DFT results

tetragonal Ag2InGaS4 in I-4 by r2SCAN → density 4.76 g/cm³, energy above competing phases 0 meV/atom, cohesive energy 3.45 eV/atom
1T-NiTe2 in P-3m1 by optB86b-vdW → density 7.68 g/cm³, energy above competing phases -20 meV/atom, states at Fermi level 0.57 per eV per atom; vs observed: density 7.575 g/cm³ (hexagonal, 300 K)
CdIn2Ga2P4Se in R3m by r²SCAN+rVV10 → density 4.79 g/cm³, energy above competing phases 54 meV/atom, cohesive energy 3.40 eV/atom
orthorhombic PtIrO4 in Cmmm by r2SCAN → density 11.56 g/cm³, energy above competing phases 29 meV/atom, cohesive energy 4.79 eV/atom, states at Fermi level 0.32 per eV per atom
rhombohedral Zr5Sn2C3 in R-3m by PBEsol → density 7.29 g/cm³, energy above competing phases -2 meV/atom, states at Fermi level 0.29 per eV per atom
trigonal iridium ditelluride by r²SCAN+D4 → density 10.14 g/cm³, energy above competing phases 38 meV/atom, states at Fermi level 0.57 per eV per atom; vs observed: density 10.3 g/cm³ (X-ray density)
tetragonal LaIr2Ga2 in P4/nmm by r2SCAN → density 11.63 g/cm³, energy above competing phases -24 meV/atom, cohesive energy 5.59 eV/atom, states at Fermi level 0.41 per eV per atom
trigonal HgAsO3 in P-31m by r2SCAN → density 6.84 g/cm³, energy above competing phases -24 meV/atom, cohesive energy 3.43 eV/atom
hexagonal Co5Ni in P-62m by r²SCAN+rVV10 → density 9.32 g/cm³, energy above competing phases 21 meV/atom, cohesive energy 4.97 eV/atom, states at Fermi level 0.83 per eV per atom
perovskite InCrO3 by r2SCAN → density 6.81 g/cm³, energy above competing phases 44 meV/atom, cohesive energy 4.98 eV/atom
La2Pt7In12 in P-6 by r2SCAN → density 11.12 g/cm³, energy above competing phases 45 meV/atom, cohesive energy 4.35 eV/atom, states at Fermi level 0.40 per eV per atom
tetragonal Pb4Sn11MoTe16 in I4/mmm by r²SCAN+rVV10 → density 6.95 g/cm³, energy above competing phases 67 meV/atom, cohesive energy 3.28 eV/atom
monoclinic Ag2HgSiSe3S in Cm by r2SCAN → density 5.96 g/cm³, energy above competing phases 33 meV/atom, cohesive energy 3.02 eV/atom
orthorhombic NbRhP in Pnma by r2SCAN → density 8.85 g/cm³, energy above competing phases -59 meV/atom, cohesive energy 6.05 eV/atom, states at Fermi level 0.59 per eV per atom
orthorhombic BaBr2 in Pnma by r2SCAN → density 4.76 g/cm³, cohesive energy 4.11 eV/atom; vs observed: density 4.781 g/cm³ (C23), cohesive energy 275.8 kcal/mol
tetragonal Pr3Mg in I4/mmm by r2SCAN → density 5.71 g/cm³, energy above competing phases 37 meV/atom, states at Fermi level 1.13 per eV per atom